Q: What does DFT-PBEsol give for Fe2Sb [P4/nmm] (lattice parameters set to Fe2As values)?
A: The net magnetic moment μ is 1.0 Bohr magnetons per atom.